{"compound": "ordered SiSe0.25S1.75", "system": "2D slab", "method": "PBE", "ΔEf [eV/atom]": -0.6}
{"compound": "Pt6CoPdSi8", "space_group": "Pm", "method": "PBE", "remark": "doubtful: it includes the strain energy of another functional's geometry", "ΔEf [eV/atom]": -0.6}